Calculated properties

r2SCAN ΔSCF on r2SCAN+rVV10 geometries run on bare RuAl(110), surface Ru atom (bonded to 6 Al and 4 Ru, and to N of the adsorbate; 0.2 Å above the adsorbate-free surface's top heavy atom) beside intact adsorbed HNEtMe, coverage 1.00 per nm² (remark: its lab check passed, but had no case like this; its calibration, in a metal, may not carry over) finished: Ru 3d5/2 BE (vs. EF, one-point calibration to experiment) = 278.87 eV
r2SCAN ΔSCF on r2SCAN+rVV10 geometries run on bare Ru(0001) slab, surface Ru atom (bonded to 9 Ru, and to Cl and Si of the adsorbate; level with the adsorbate-free surface's top heavy atom) beside reacted SiH2Cl2 (split into Cl2Si (on Ru) and 2 × H (on Ru)), at a coverage of 0.99/nm² (remark: its lab check passed, but had no case like this; other products may be lower) finished: Ru 3d5/2 BE (vs. EF, one-point calibration to experiment) = 279.76 eV, XPS chemical shift of Ru 3d5/2 from the substrate component = -0.24 eV, initial-state part of BE(Ru 3d5/2) − BE(substrate Ru 3d5/2) = -0.19 eV, relaxation contribution to the Ru 3d5/2 chemical shift with respect to the substrate peak = -0.05 eV